compound & system & functional & remark & result \\
\hline
surface reaction CH$_{3}$C(CH$_{2}$)C(CH$_{3}$)CH$_{2}$O* + O* ⟶ CH$_{3}$C(CH$_{2}$)C(CH$_{3}$)CHO* + OH* on the Ru(10-15) slab & - & harmonic transition-state theory on r2SCAN+rVV10//rev-vdW-DF2 & the same calculation in rev-vdW-DF2 missed its lab check on barriers & log10 of the forward reaction rate per site in s⁻¹ at unit coverages and 200 °C -4.3; log10 of the forward reaction rate per site in s⁻¹ at unit coverages and 300 °C -1.3; log10 of the forward reaction rate per site in s⁻¹ at unit coverages and 400 °C 0.8; log10 k$_{b}$ (s⁻¹ per site, unit coverages) at 300 °C -5.9 \\
reaction step from Al(CH$_{3}$)$_{3}$I* and MoI$_{3}$* to Al(CH$_{3}$)$_{2}$I* and Mo(CH$_{3}$)I$_{3}$* on the Mo(110) facet & - & harmonic transition-state theory on rev-vdW-DF2 & this method missed its lab check on barriers; an adsorbate has partly split; a pose with a barely broken bond is lower; a bond is so stretched that an adsorbate may be little more than its pieces; close to its periodic image, so may depend on the cell's size; the barrier may be far too high, as the path may not begin at the reactant's lowest pose; only an estimate, as no saddle converged; a reactant or product has no intact minimum & log10 of the forward reaction rate per site in s⁻¹ at unit coverages and 200 °C 5.9; log10 of the forward reaction rate per site in s⁻¹ at unit coverages and 300 °C 7.0; log10 of the forward reaction rate per site in s⁻¹ at unit coverages and 400 °C 7.8 \\
CH$_{2}$OH(ads) → CHOH(ads) + H(ads) on Si-terminated tetragonal MoSi$_{2}$(112) & - & harmonic transition-state theory on r2SCAN+rVV10//rev-vdW-DF2 & the same calculation in rev-vdW-DF2 missed its lab check on barriers; the barrier may be too low, as DFT didn't follow the whole path & log10 k$_{fwd}$ (s⁻¹) at 200 °C -1.5; log10 k$_{fwd}$ (s⁻¹) at 300 °C 0.9; log10 k$_{fwd}$ (s⁻¹) at 400 °C 2.7 \\
Rh(CH$_{2}$CHCH$_{2}$)$_{3}$* + O* → Rh(CH$_{2}$CHCH$_{2}$)$_{2}$(CH$_{2}$CHCH)* + OH* on Rh(111) predosed to 10.2 O per nm² & in-plane cell area 1.57 nm² & harmonic transition-state theory on rev-vdW-DF2 & this method missed its lab check on clean surfaces' barriers; may be too fast, as any rise to the separated fragments isn't counted & log10 of the forward reaction rate per site in s⁻¹ at unit coverages and 200 °C -2.8; log10 of the forward reaction rate per site in s⁻¹ at unit coverages and 300 °C 0.0; log10 of the forward reaction rate per site in s⁻¹ at unit coverages and 400 °C 1.9 \\
reaction Sc(CH$_{3}$)I$_{2}$* + H* → ScI$_{2}$* + CH$_{4}$* on the Al/Sc-terminated Al$_{3}$Sc(111) surface & - & harmonic transition-state theory on RPBE//rev-vdW-DF2 & the saddle is only one stage's, and another may be higher; DFT didn't follow the whole path & log10 of the forward reaction rate per site in s⁻¹ at unit coverages and 200 °C 4.9; log10 of the forward reaction rate per site in s⁻¹ at unit coverages and 300 °C 6.3; log10 of the forward reaction rate per site in s⁻¹ at unit coverages and 400 °C 7.4; log10 k$_{b}$ (s⁻¹ per site, unit coverages) at 300 °C 4.1 \\
breakup of surface-bound CH$_{2}$C into surface-bound CHC and H fragments on (021)-oriented, Si-terminated C49 TiSi$_{2}$ (crystal axes chosen so that a < c < b) & - & harmonic transition-state theory on RPBE//rev-vdW-DF2 & - & log10 k$_{fwd}$ (s⁻¹) at 200 °C 4.1; log10 k$_{fwd}$ (s⁻¹) at 300 °C 5.6; log10 k$_{fwd}$ (s⁻¹) at 400 °C 6.7; log10 k$_{b}$ (s⁻¹ per site, unit coverages) at 300 °C 6.5 \\
HfHN* → HfN* + H* on the Hf/N-terminated HfN(100) surface & - & harmonic transition-state theory on rev-vdW-DF2 & this method missed its lab check on barriers; the program warned about an electronic state & log10 k$_{fwd}$ (s⁻¹) at 200 °C 5.1; log10 k$_{fwd}$ (s⁻¹) at 300 °C 6.5; log10 k$_{fwd}$ (s⁻¹) at 400 °C 7.5; log10 k$_{b}$ (s⁻¹ per site, unit coverages) at 300 °C 10.2 \\
cyclo[C(CH$_{3}$)(NCH$_{3}$)N(CH$_{3}$)SiH]* + * → cyclo[C(CH$_{3}$)(NCH$_{3}$)N(CH$_{3}$)Si]* + H* over Ir(111) & - & harmonic transition-state theory on r2SCAN+rVV10//rev-vdW-DF2 & the same calculation in rev-vdW-DF2 missed its lab check on barriers; a bond is so stretched that an adsorbate may be little more than its pieces & log10 k$_{fwd}$ (s⁻¹) at 200 °C 9.5; log10 k$_{fwd}$ (s⁻¹) at 300 °C 10.1; log10 k$_{fwd}$ (s⁻¹) at 400 °C 10.6 \\
reaction cyclo[CH(SiH2)CHCHCHCH]* → cyclo[CH(SiH)CHCHCHCH]* + H* on Si-terminated ZrSi2(021) (axes c < a < b) & - & harmonic transition-state theory on r2SCAN+rVV10//rev-vdW-DF2 & the same calculation in rev-vdW-DF2 missed its lab check on barriers & log10 k$_{fwd}$ (s⁻¹) at 200 °C 7.4; log10 k$_{fwd}$ (s⁻¹) at 300 °C 8.4; log10 k$_{fwd}$ (s⁻¹) at 400 °C 9.1; log10 k$_{b}$ (s⁻¹ per site, unit coverages) at 300 °C 5.6 \\
the reaction Ni(CH2CHCH2)(Cp)* → Ni(cyclo[CCHCHCHCH])(CH2CHCH2)* + H* on Al/Ni-terminated NiAl(110) & - & harmonic transition-state theory on optB88-vdW//rev-vdW-DF2 & the same calculation in rev-vdW-DF2 missed its lab check on barriers & log10 k$_{fwd}$ (s⁻¹) at 200 °C 3.9; log10 k$_{fwd}$ (s⁻¹) at 300 °C 5.3; log10 k$_{fwd}$ (s⁻¹) at 400 °C 6.3; log10 k$_{b}$ (s⁻¹ per site, unit coverages) at 300 °C -0.5; log10 γ at 300 °C, γ = reaction probability per gas-surface collision -5.6 \\
elementary step C$_{2}$H$_{5}$* + * → CH$_{3}$CH* + H* on Ni(111) & - & harmonic transition-state theory on rev-vdW-DF2 & this method missed its lab check on barriers & log10 k$_{fwd}$ (s⁻¹) at 200 °C 9.8; log10 k$_{fwd}$ (s⁻¹) at 300 °C 10.4; log10 k$_{fwd}$ (s⁻¹) at 400 °C 10.8; log10 k$_{b}$ (s⁻¹ per site, unit coverages) at 300 °C 7.2 \\
the reaction CNH2* → CNH* + H* on Si-terminated TaSi2(10-12) & - & harmonic transition-state theory on RPBE//rev-vdW-DF2 & the surface itself rearranges & log10 k$_{fwd}$ (s⁻¹) at 200 °C 4.6; log10 k$_{fwd}$ (s⁻¹) at 300 °C 6.2; log10 k$_{fwd}$ (s⁻¹) at 400 °C 7.3; log10 k$_{b}$ (s⁻¹ per site, unit coverages) at 300 °C 4.2 \\
decomposition of chemisorbed or physisorbed CH$_{3}$N(CH$_{2}$)CH$_{2}$CN(CH)CH$_{3}$ to surface-bound CH$_{3}$N(CH)CH$_{2}$CN(CH)CH$_{3}$ and H on Al/Co-terminated CoAl(110) & - & harmonic transition-state theory on r2SCAN+rVV10//rev-vdW-DF2 & the same calculation in rev-vdW-DF2 missed its lab check on barriers; the slab's lower magnetic state isn't used & log10 k$_{fwd}$ (s⁻¹) at 200 °C 9.4; log10 k$_{fwd}$ (s⁻¹) at 300 °C 10.0; log10 k$_{fwd}$ (s⁻¹) at 400 °C 10.5; log10 k$_{b}$ (s⁻¹ per site, unit coverages) at 300 °C 7.3 \\
SiH$_{4}$* dissociation to SiH$_{3}$* and H* on the Co/Si-terminated CoSi(100) surface at a preadsorbed Co coverage of 20.5 nm⁻² & in-plane cell area 1.17 nm² & harmonic transition-state theory on r2SCAN+rVV10//rev-vdW-DF2 & the same calculation in rev-vdW-DF2 missed its lab check on clean surfaces' barriers; the energy of spin polarization is rev-vdW-DF2's; it may split as it lands; the barrier may be too low, as DFT didn't follow the whole path; the slab's lower magnetic state isn't used & log10 k$_{fwd}$ (s⁻¹) at 200 °C 12.4; log10 k$_{fwd}$ (s⁻¹) at 300 °C 12.4; log10 k$_{fwd}$ (s⁻¹) at 400 °C 12.5 \\
the reaction CH3CHI* → CH3CH* + I* on Cu(111) & - & harmonic transition-state theory on r2SCAN+rVV10//rev-vdW-DF2 & the same calculation in rev-vdW-DF2 missed its lab check on barriers & log10 k$_{fwd}$ (s⁻¹) at 200 °C 12.4; log10 k$_{fwd}$ (s⁻¹) at 300 °C 12.5; log10 k$_{fwd}$ (s⁻¹) at 400 °C 12.5; log10 k$_{b}$ (s⁻¹ per site, unit coverages) at 300 °C 3.7 \\
Al(CH$_{3}$CH(CH$_{2}$)CH$_{3}$)2Cl* → Al(CH$_{3}$CH(CH$_{2}$)CH$_{3}$)Cl* + CH$_{3}$CH(CH$_{2}$)CH$_{3}$* on the Al-terminated γ-TiAl(110) surface & - & harmonic transition-state theory on RPBE//rev-vdW-DF2 & no saddle, as the path falls straight to the products & log10 k$_{fwd}$ (s⁻¹) at 200 °C 13.0; log10 k$_{fwd}$ (s⁻¹) at 300 °C 13.1; log10 k$_{fwd}$ (s⁻¹) at 400 °C 13.1; log10 k$_{b}$ (s⁻¹ per site, unit coverages) at 300 °C 8.5; log10 γ at 300 °C, γ = reaction probability per gas-surface collision -5.4 \\